Computed values

amorphous InGaZnO₄ quenched at 3 K/ps, O atom (bonded to 1 In and 2 Ga; 2.50 Å from the defect) at an O vacancy holding two H (charge 0; as two H on metals; the missing O was bonded to 1 In, 1 Ga and 1 Zn; nearest metals Zn at 2.1 Å, In at 2.1 Å, Zn at 2.7 Å, Ga at 3.0 Å and Ga at 3.1 Å); r2SCAN (remark: not checked against measurements; a learned potential made the glass; with the core hole its sign may differ); initial-state O 1s binding-energy shift (relative to its element's mean in the defect-free film): 0.13 eV; initial-state O 1s binding-energy shift (relative to the same atom without the defect): -0.13 eV